Simulation summary

Crystal & Symmetry & Theory & Mean atomic volume [Å^3/atom] \\
\hline
GeSe2 & #166 & rev-vdW-DF2 & 23.5 \\